compound & space group & method & wavenumber of the lowest-lying optical phonon at the Brillouin zone centre (negative if imaginary) [cm-1] \\
\hline
La2Er2In2O & I4/mmm & SevenNet-l3i5 (machine-learned potential) & 46.75 \\
FePd₃Ag & Cmcm, #63 & MACE-MPA-0 (machine-learned potential) & 84.33 \\
MnRhTe & F4̄3m, #216 & r2SCAN & 164.3 \\
Mg₂Be₃Se₄Te & Imm2, #44 & MACE-MPA-0 (machine-learned potential) & 47.33 \\
Co2RuAl4 & R3m & MACE-MPA-0 (machine-learned potential) & 53.68 \\
2H-Au & - & PET-OMat-S (machine-learned potential) & 36.54 \\
Ta₃CoNi₂Si₃ & P3m1, #156 & SevenNet-0 (machine-learned potential) & 46.20 \\
ScVMo₄ & C2/m, #12 & PET-OMat-S (machine-learned potential) & 136.6 \\